Computed values

MnIn4 (Im-3m, No. 229)
functional: HSE06
magnetic moment per atom: 0.00 Bohr magnetons per atom